K₄ThSe₄ (C2/m, no. 12) / HSE06 / ΘD (elastic) 166.1 K